Calculated properties

A sheet of GaS (two layers, turned 180°, S over S) was studied in MS2, where its electron affinity equals 3.84 eV.
Within HSE06 hybrid DFT, a nanosheet of Cd₂AsBr (remark: doubtful) is found to have an electron affinity of 4.22 eV.
A nanosheet of BiSbSe₂Te (bilayer, 0° twist, Se atop Se) was studied in DFT-LDA (remark: doubtful), where its electron affinity equals 5.06 eV.
A nanosheet of PtO₂ (bilayer, one layer rotated by 180°, O over deeper-lying O) was studied in GGA-PBE, where its electron affinity equals 5.44 eV.
Within PBE+D3(BJ), a nanosheet of ordered In₀.₅Ga₀.₅Se₀.₅Te₀.₅ (bilayer, one layer rotated by 180°, Se directly above In) (remark: doubtful) is found to have an electron affinity of 4.57 eV.
A sheet of GaSe (two layers, turned 180°, Se over a hollow) was studied in rev-vdW-DF2, where its electron affinity equals 4.33 eV.
A nanosheet of PtSe₂ (bilayer, 180° twist, Se on top of Se) was studied in PBE+rVV10L, where its electron affinity equals 4.55 eV.
A sheet of Tl2O (two layers, parallel, Tl over Tl) was studied in HSE06@PBE, where its electron affinity equals 4.00 eV.